We ran DFT-PBEsol on Hf3GaN2 (space group #71) and found that its density of states within about 0.2 eV of the Fermi level is 0.281 states/eV per atom.
When ZnPbTe2 (space group #123) is calculated with DFT-PBEsol, the density of states within about 0.2 eV of the Fermi level is 0.301 states/eV per atom, the mean Fermi velocity is 5.588 10⁵ m/s, the shear modulus (Hill average) is 22.13 GPa, the Young's modulus (Hill average) is 57.72 GPa, the elastic constant C11 is 77.52 GPa and the elastic constant C12 is 52.33 GPa.
We ran DFT (LDA) on Ba3NiN2O (space group P4/mmm) and found that its density of states within about 0.2 eV of the Fermi level is 0.518 states/eV per atom, its spin polarisation near the Fermi level is 2.40 % and its largest spin moment on one atom is 0.637 μB.
We ran TASK on MoCo2Ni (space group #139) and found that its density of states within about 0.2 eV of the Fermi level is 1.088 states/eV per atom and its mean Fermi velocity is 2.422 10⁵ m/s.
When ScPtSi (space group #109) (on the lattice of GdPtSi) is calculated with DFT-r2SCAN, the density of states within about 0.2 eV of the Fermi level is 0.648 states/eV per atom.
When Ti5Pt3 (space group #115) is calculated with WC, the density of states within about 0.2 eV of the Fermi level is 0.771 states/eV per atom.
When MgZnPt6 (space group #225) (-1.6% biaxial strain in the (111) plane) is calculated with DFT-PBEsol, the density of states within about 0.2 eV of the Fermi level is 0.844 states/eV per atom, the energy relative to the unstrained cell is 10.80 meV/atom and the mean in-plane stress, positive in tension is -7.663 GPa.
We ran DFT-PBEsol on Ba4Pd (space group #43) and found that its density of states within about 0.2 eV of the Fermi level is 0.874 states/eV per atom.
We ran optB88-vdW on PdIn5 (space group #123) (+1.5% uniaxial strain along [110], other dimensions held) and found that its density of states within about 0.2 eV of the Fermi level is 0.378 states/eV per atom.
We ran DFT-PBEsol on Ru5Ni3 (space group #65) and found that its density of states within about 0.2 eV of the Fermi level is 1.259 states/eV per atom.
We ran DFT-r2SCAN on ZnCd3Te4 (space group Pm-3m) and found that its density of states within about 0.2 eV of the Fermi level is 0.505 states/eV per atom.
When Bi5As4Te (space group #71) (at 3 GPa) is calculated with DFT-r2SCAN, the density of states within about 0.2 eV of the Fermi level is 0.339 states/eV per atom.
We ran DFT-r2SCAN on Ni3In (space group Pm-3m) (+4.5% shear strain between [001] and [110]) and found that its density of states within about 0.2 eV of the Fermi level is 0.697 states/eV per atom, its mean Fermi velocity is 2.952 10⁵ m/s, its spin polarisation near the Fermi level is -63.49 %, its largest spin moment on one atom is 0.356 μB, its energy relative to the unstrained cell is 9.010 meV/atom and its shear stress is 4.998 GPa.
We ran DFT-r2SCAN on NiCu3Ru5 (space group #44) (-0.5% biaxial strain in the (001) plane) and found that its density of states within about 0.2 eV of the Fermi level is 0.925 states/eV per atom, its energy relative to the unstrained cell is 0.882 meV/atom and its mean in-plane stress, positive in tension is -2.258 GPa.
When Gd2Co2B3C (space group #1) (at 6 GPa) is calculated with HSEsol, the density of states within about 0.2 eV of the Fermi level is 0.270 states/eV per atom, the spin polarisation near the Fermi level is 11.80 % and the largest spin moment on one atom is 7.022 μB.
We ran DFT-r2SCAN on Sc3AlO (space group #221) and found that its density of states within about 0.2 eV of the Fermi level is 0.662 states/eV per atom.